| formula | symmetry | system | method | result |
|---|---|---|---|---|
| bismuth telluride Bi3Te4 | R-3m | two-dimensional crystal, 2 monolayers | r2SCAN+D3(BJ) | computed energy band gap 0.00 eV |
| L12 SnNi3 | Pm-3m | point defect Ta_Sn, on 1 of 8 sublattice sites | r2SCAN+SOC | mean density of states in a window of roughly ±0.4 eV centred on E_F 0.596 states/eV per atom |